Calculations on the (110) surface of CsRb4Br5 (I4/mmm) (13.9 Å film) with r²SCAN yield a calculated band gap E$_g$ of 4.8 eV.

Calculations on the (010) surface of ScZr4In (Cmmm) (7.1 Å film) with HSE06 yield a calculated band gap E$_g$ of 0.0 eV.

Calculations on Ti$_2$Pt$_3$Se$_{10}$ (No. 12) with HSE06+D3(BJ) yield a calculated band gap E$_g$ of 0.5 eV.

Calculations on 4Hb-TaS$_2$ with r2SCAN+D3(BJ) yield a calculated band gap E$_g$ of 0.0 eV.

Calculations on K$_3$RbCdP$_2$ (No. 160) with HSE06 yield a calculated band gap E$_g$ of 1.4 eV.

Calculations on the (100) facet of MgAg$_2$Cu (No. 139) (8.0-Å-thick slab) with r2SCAN+D3(BJ) yield a calculated band gap E$_g$ of 0.0 eV.

Calculations on the (11$\bar{2}$0) facet of Fe$_2$CoNi (No. 160) (6.2-Å-thick slab) with HSE06 yield a calculated band gap E$_g$ of 0.0 eV.

With HSE12, we obtain for Cs$_2$AgAuTe$_2$ (No. 187) a calculated band gap E$_g$ of 0.5 eV.

With HSE06, we obtain for a (001)-oriented film of ordered Ta$_{0.8}$Nb$_{0.2}$C (≈9-Å-thick layer) a calculated band gap E$_g$ of 0.0 eV.

Calculations on the (11$\bar{2}$0) facet of Sc$_4$IrCu$_2$In (No. 166) (7.0-Å-thick slab) with r²SCAN yield a calculated band gap E$_g$ of 0.0 eV.

With HSE06, we obtain for the (110) surface of CoAsO4 (Imma) (10.0 Å film) a calculated band gap E$_g$ of 3.6 eV.

With HSEsol, we obtain for Na$_3$Cu$_3$P$_2$Se$_2$S$_6$ (No. 1) a calculated band gap E$_g$ of 2.8 eV.